AsGa, N on the As site paired with a Ga antisite on the As site (N_As–Ga_As), charge 0, Cs symmetry; HSE06 at r²SCAN's lattice (remark: the ground state's spin is unsure; another spin is lower in r2SCAN); mean bond length d_N–Ga from the defect N to its 4 nearest Ga atoms (64-atom host supercell, 1×1×1 k-mesh) 2.070 angstrom